Computed values

- trigonal Sn<sub>2</sub>S<sub>3</sub>Se [P3m1, no. 156]: GW (G0W0 from PBE) calculated smallest direct gap 1.660 eV